DFT results

compound, symmetry, system, method, remark, result
HgCu₂GeSe₂Te₂, C2, "chlorine atom occupying a tellurium lattice site, 1/8 substitution", HSE06, -, DOS near EF (about ±0.4 eV) 0.092 states/eV per atom
Ti6Co7, R-3m, "(10-11) surface, 12.1 Å film", r2SCAN, doubtful, surface formation energy 2.5 J/m2
orthorhombic beryllium silicon nitride, Pna2₁, "palladium atom occupying a beryllium lattice site, 1/8 substitution", PBEsol, -, substitutional energy 6.6 eV
Sr3InO, Pm-3m, "neutral O vacancy, 40-atom cell, from the pure elements", r2SCAN, -, E_f 6.4 eV
orthorhombic perovskite GaYO₃, -, -, r2SCAN, -, a 5.544 angstrom; b-axis lattice constant 7.555 angstrom; cell parameter along the c axis 5.263 angstrom
CaSr₅O₆, C2/m, "(010) facet, slab thickness = 5.4 Å", rigid-ion Morse (force field), -, surface formation energy 1.1 J/m2
Au7Ag5, C2/m, "(010) surface, 8.6 Å film", HSE06, -, vacuum work function 4.6 eV
Cd₂Au₄Ca, I4/mmm, "(100) facet, slab thickness = 3.5 Å", HSE12, doubtful: it includes the strain energy of another functional's geometry, surface formation energy 1.0 J/m2
TlCd₂AgS₄, I4̄2m, "tellurium atom occupying a sulfur lattice site, 1/16 substitution", DD-PBE0, doubtful, calculated maximum bandgap in the neighbourhood of the Fermi energy 0.939 eV
IrNi3Ge2, Pmc21, "neutral Ge vacancy (next to 4 Ir and 5 Ni), 24-atom cell, from the pure elements", HSE06, doubtful: it includes the strain energy of another functional's geometry, E_f 3.1 eV
HgZn₃Mg₄F₈, R3̄m, -, PET-MAD-S 1.6 (machine-learned potential), -, elastic stiffness c11 83.26 GPa; elastic stiffness c12 24.68 GPa; elastic stiffness c13 1.06 GPa; elastic stiffness c33 13.85 GPa; elastic stiffness c44 -10.31 GPa; highest Gamma-point phonon wavenumber of the calculated cell 549.2 cm^-1
Sn₃La₅Cl, P6₃/mcm, "neutral tin vacancy defect, supercell size: 36 atoms", HISS, "doubtful: the average over energy may be far from the value at the Fermi level itself, and can even change the other way", DOS near EF (about ±0.4 eV) 0.663 states/eV per atom
CsRbCa2H6, Fm-3m, -, PET-OMat-S+D3(BJ) (machine-learned potential), -, polycrystalline transverse sound velocity 2.784 km/s; θD from elastic constants 345.1 K
ZrY₁₄La, P4/mmm, "neutral lanthanum-on-yttrium antisite (site 4 of 5), 32 atoms per supercell, pure elements as reference", r2SCAN, -, E_f 0.0 eV
ordered Sb₂S₀.₅Te₂.₅, -, "phosphorus atom occupying a tellurium lattice site (site 3 of 3) in a sheet, 1/10 substitution", PBEsol, doubtful, net μ_spin per cell 0.296 μB; largest on-site spin moment 0.060 μB
Au₃Pt, Pmmm, "(110) facet, slab thickness = 9.3 Å", HSE06, -, calculated E_gap 0.0 eV